Simulation summary

We ran PBEsol on tetragonal ZnGe4S5 (space group I4/mmm) (under an applied pressure of 2 GPa) and found that its (V − V_0)/V_0 is -2.869 %.
We ran LDA on Al2NP (space group P3m1) (at 10 GPa) and found that its (V − V_0)/V_0 is -6.852 %.
When hexagonal Cu2PBr (space group P-6m2) (under an applied pressure of 2 GPa) is calculated with PBE+D3(BJ), the (V − V_0)/V_0 is -4.322 %.
We ran LDA on trigonal GaB2N2P (space group P3m1) (under an applied pressure of 10 GPa) and found that its (V − V_0)/V_0 is -4.280 %.
We ran rev-vdW-DF2 on hexagonal ordered W0.5Mo0.5Te2 (space group P-6m2) (under an applied pressure of 2 GPa) and found that its (V − V_0)/V_0 is -4.518 %.
We ran PBE on Sr3SiSe (space group P3m1) (at 2 GPa) and found that its (V − V_0)/V_0 is -8.520 %.
We ran PBE on trigonal LiAgSn2 (space group P-3m1) (under an applied pressure of 1 GPa) and found that its (V − V_0)/V_0 is -3.340 %.
When tetragonal Rb2AgBiCl6 (space group P4/mmm) (under an applied pressure of 2 GPa) is calculated with PBE, the (V − V_0)/V_0 is -8.612 %.
We ran PBEsol on hexagonal Y2InGaO6 (space group P-6m2) (under an applied pressure of 2 GPa) and found that its (V − V_0)/V_0 is -1.184 %.
We ran PBE+D3(BJ) on CdI2-type SnSe2 (under an applied pressure of 2 GPa) and found that its (V − V_0)/V_0 is -5.136 %.
We ran PBE on paraelectric LiNbO3 (under an applied pressure of 5 GPa) and found that its (V − V_0)/V_0 is -3.108 %.
When BaSrZr2O6 (space group P4/mmm) (at 1.5 GPa) is calculated with r2SCAN, the (V − V_0)/V_0 is -0.885 %.
When trigonal ordered Mg0.5Cd0.5S (space group P3m1) (under an applied pressure of 8 GPa) is calculated with LDA, the (V − V_0)/V_0 is -9.587 %.
We ran PBEsol on trigonal ScInAl2O6 (space group P-3m1) (under an applied pressure of 9 GPa) and found that its (V − V_0)/V_0 is -4.008 %.
We ran PBE on rhombohedral EuCO3 (space group R3m) (under an applied pressure of 3 GPa) and found that its (V − V_0)/V_0 is -5.506 %.
We ran PBE on tetragonal PtCdC2 (space group P4/nmm) (under an applied pressure of 5 GPa) and found that its (V − V_0)/V_0 is -4.062 %.
We ran PBEsol on tetrataenite (NiFe) (under an applied pressure of 6 GPa) and found that its (V − V_0)/V_0 is -2.663 %.
We ran PBEsol on trigonal AgCu2Al (space group P3m1) (under an applied pressure of 2.5 GPa) and found that its (V − V_0)/V_0 is -1.743 %.
We ran PBEsol on tetragonal TiCoCu2 (space group P4mm) (under an applied pressure of 3 GPa) and found that its (V − V_0)/V_0 is -1.644 %.
When Al3GaN4 (space group P3m1) (at 3 GPa) is calculated with PBE, the (V − V_0)/V_0 is -1.530 %.
When rhombohedral ordered Hf0.5Ti0.5O2 (space group R-3m) (under an applied pressure of 20 GPa) is calculated with PBEsol, the (V − V_0)/V_0 is -6.294 %.
We ran PBEsol on In4GaAs5 (space group R3m) (at 1 GPa) and found that its (V − V_0)/V_0 is -1.657 %.
We ran PBE on tetragonal MnPtNi6 (space group P4/mmm) (under an applied pressure of 5 GPa) and found that its (V − V_0)/V_0 is -2.567 %.
When trigonal SnReS3Se (space group P3m1) (under an applied pressure of 1 GPa) is calculated with rVV10, the (V − V_0)/V_0 is -2.554 %.
We ran PBEsol on hexagonal Li2PbSi (space group P63/mmc) (under an applied pressure of 2 GPa) and found that its (V − V_0)/V_0 is -5.653 %.
When tetragonal AlGe2TaO6 (space group P4/mmm) (under an applied pressure of 20 GPa) is calculated with PBEsol, the (V − V_0)/V_0 is -8.040 %.
When tetragonal K2SnGeCl6 (space group P4/mmm) (under an applied pressure of 4 GPa) is calculated with PBEsol, the (V − V_0)/V_0 is -10.93 %.
We ran PBE+D3(BJ) on NbWMo2Se8 (space group P3m1) (at 2 GPa) and found that its (V − V_0)/V_0 is -3.456 %.
We ran rev-vdW-DF2 on trigonal SnReS4 (space group P3m1) (under an applied pressure of 1 GPa) and found that its (V − V_0)/V_0 is -2.595 %.
When tetragonal Bi (space group P4/nmm) (under an applied pressure of 0.5 GPa) is calculated with PBEsol, the (V − V_0)/V_0 is -1.048 %.
When trigonal PbSiCSn (space group P3m1) (under an applied pressure of 4.5 GPa) is calculated with rev-vdW-DF2, the (V − V_0)/V_0 is -6.699 %.
We ran PBEsol on rhombohedral IrCo3GeSi3 (space group R3) (under an applied pressure of 1.5 GPa) and found that its (V − V_0)/V_0 is -0.617 %.